Simulation summary

a free-standing (100) film of 6 cation layers cut from monoclinic (P21/c) HfO2, with 1 × (3 O replaced by 2 N) on each face per 27 Å² cell / one-shot HSE06 on r2SCAN+rVV10 orbitals and geometries (remark: not checked against measurements) / surface energy σ (mean of both faces, relative to the crystal and free NH3 and H2O at 0 K): 4.55 J/m^2 / relative energy ΔE with the bulk m-phase (P21/c) and isolated NH3 and H2O at 0 K as reference states: 1286.5 meV per cation / E_sub per 2 N replacing 3 O (bare film reference, NH3 source, H2O by-product, negative if favorable): 4.619 eV / ionisation energy change ΔIE from the bare film (bulk band-edge reference, two-face average): -1.90 eV
a free-standing (011) film of 8 cation layers cut from monoclinic (P21/c) Hf0.5Zr0.5O2, Hf and Zr in alternate planes, 1×2 cell, bare / r2SCAN on r2SCAN+rVV10 geometries (remark: not checked against measurements) / surface energy σ (mean of both faces): 1.67 J/m^2 / excess energy over the monoclinic bulk crystal (space group P21/c): 488.6 meV per cation / absolute vacuum-level difference between the two surfaces: 0.00 eV
free-standing (001) slab of antipolar orthorhombic (Pbca) ZrO2 with 6 cation layers, clean surfaces, biaxial strain ε = -1.5%, indices of the 10.1 × 5.3 × 5.1 Å bulk cell / LDA on r2SCAN+rVV10 geometries (remark: not checked against measurements) / surface energy σ (mean of both faces, relative to the equally strained crystal): 1.96 J/m^2 / energy above the unstrained bulk P21/c phase: 546.2 meV per cation / bulk energy change from the unstrained monoclinic (P21/c) phase to the parent crystal at the slab's strain: 22.2 meV per cation / absolute vacuum-level difference between the two surfaces: 0.00 eV
I41/amd TiO2 (anatase) as a freestanding (001) slab 6 cation layers thick, uncovered surfaces / HSE06 on r2SCAN+rVV10 geometries (remark: not checked against measurements) / surface energy σ (mean of both faces): 1.10 J/m^2 / absolute vacuum-level difference between the two surfaces: 0.00 eV